Computed values

crystal & space group & functional & result \\
\hline
Ni3Cu2Ge & Cmmm & DFT-r2SCAN & mean atoms-in-molecules (AIM) charge on Ni -0.08 e; mean atoms-in-molecules (AIM) charge on Cu 0.04 e; mean atoms-in-molecules (AIM) charge on Ge 0.16 e \\
YMn2Al2C & P4/mmm & DFT-r2SCAN & mean atoms-in-molecules (AIM) charge on Y 1.61 e; mean atoms-in-molecules (AIM) charge on Mn -0.15 e; mean atoms-in-molecules (AIM) charge on C -1.46 e \\
YCo3Sn2 & P6/mmm & DFT-r2SCAN & mean atoms-in-molecules (AIM) charge on Y 1.68 e; mean atoms-in-molecules (AIM) charge on Co -0.42 e; mean atoms-in-molecules (AIM) charge on Sn -0.20 e \\
cubic Ba2BiTaO6 & Fm-3m & DFT-r2SCAN & mean atoms-in-molecules (AIM) charge on Ba 1.61 e; mean atoms-in-molecules (AIM) charge on Bi 1.95 e; mean atoms-in-molecules (AIM) charge on Ta 2.99 e; mean atoms-in-molecules (AIM) charge on O -1.36 e \\
NaSr2OsO6 & P21/c & DFT-r2SCAN & mean atoms-in-molecules (AIM) charge on Na 0.87 e; mean atoms-in-molecules (AIM) charge on Sr 1.65 e; mean atoms-in-molecules (AIM) charge on Os 2.75 e; mean atoms-in-molecules (AIM) charge on O -1.15 e \\
Mn3OF5 & P-1 & r²SCAN+U & mean atoms-in-molecules (AIM) charge on Mn 1.75 e; mean atoms-in-molecules (AIM) charge on O -1.18 e; mean atoms-in-molecules (AIM) charge on F -0.81 e \\
Ca3Pd8Sb & R3m & DFT-r2SCAN & mean atoms-in-molecules (AIM) charge on Ca 1.39 e; mean atoms-in-molecules (AIM) charge on Pd -0.52 e; mean atoms-in-molecules (AIM) charge on Sb 0.01 e \\
RbCu2I2Br & P21/m & r²SCAN+rVV10 & mean atoms-in-molecules (AIM) charge on Rb 0.85 e; mean atoms-in-molecules (AIM) charge on Cu 0.39 e; mean atoms-in-molecules (AIM) charge on I -0.48 e; mean atoms-in-molecules (AIM) charge on Br -0.67 e \\